DFT results

Formula; Symmetry; System; Theory; Remark; Result
Nb_i in amorphous W50Si20N30; -; relaxed from the largest voids, mean over sites; r2SCAN meta-GGA; a learned potential made the glass; "QTAIM charge of Nb at the equilibrium position 1.38 e; V_Bader(Nb) at the energy minimum 12.8 Å³; magnetic moment of Nb at rest (not at a saddle point) 0 Bohr magnetons; d_min(Nb–X) at rest, X = any neighbouring atom 2.12 Å"
cubic Ni3Si; Pm-3m; interstitial niobium (Nb_i) diffusion; r2SCAN meta-GGA; -; "QB(Nb, TS) from Bader charge analysis 1.18 e; magnetic moment of Nb at the transition state 0 Bohr magnetons; V_rel (saddle point) 32.0 Å³; shortest Nb-Ni interatomic distance at the saddle point 2.18 Å; shortest Nb-Si interatomic distance at the saddle point 2.36 Å"
tetragonal Ti2CN; I41/amd; interstitial niobium (Nb_i) diffusion, an ordered alloy; r2SCAN meta-GGA; -; "net atomic charge of Nb from Bader analysis, lowest-energy state 1.89 e; magnetic moment of Nb in the lowest-energy state 0 Bohr magnetons; ΔV_rel (ground state) 25.0 Å³; shortest Nb–C interatomic distance in the most stable configuration 2.13 Å; shortest Nb–N interatomic distance in the most stable configuration 2.16 Å"
Nb_i in amorphous Ti42Si8N50; -; relaxed from the largest voids, mean over sites; r2SCAN meta-GGA; a learned potential made the glass; "Bader partial charge of niobium at the transition state of the lowest-activation-energy hop 1.51 e; volume of the Bader basin of Nb at the easiest hop's saddle 14.6 Å³; magnetic moment of Nb at the saddle point of the lowest-barrier hop 0.1 Bohr magnetons; distance from Nb to its nearest atom at the easiest hop's saddle 2.01 Å"